Ir2CaSr3O9 [P21/c, #14] (at 300 K) was studied in r²SCAN, where its frequency below which heat is carried (50%) equals 47 cm-1 and its frequency below which heat is carried (90%) equals 87 cm-1. Cr4Al13Si4 [F-43m] was studied in r²SCAN, where its mean on site force constant (Cr) equals 279 N/m, its mean on site force constant (Al) equals 111 N/m and its mean on site force constant (Si) equals 202 N/m. Holes in Ca4SnSe5 [C2/m] was studied in r2SCAN + spin-orbit coupling, where its Seebeck coefficient at 900 K (doping 1e+18 per cm³) equals 730 μV/K, its Seebeck coefficient at 900 K (doping 1e+19 per cm³) equals 532 μV/K, its Seebeck coefficient at 900 K (doping 1e+20 per cm³) equals 334 μV/K and its Seebeck coefficient at 900 K (doping 1e+21 per cm³) equals 138 μV/K. Within r2SCAN + spin-orbit coupling, holes in AlAg2F5 [Immm, #71] (remark: The holes are so heavy that they may hop rather than move in bands, which the calculation assumes) is found to have a Seebeck coefficient at 300 K (doping 1e+18 per cm³) of 746 μV/K, a Seebeck coefficient at 300 K (doping 1e+19 per cm³) of 548 μV/K, a Seebeck coefficient at 300 K (doping 1e+20 per cm³) of 351 μV/K and a Seebeck coefficient at 300 K (doping 1e+21 per cm³) of 171 μV/K.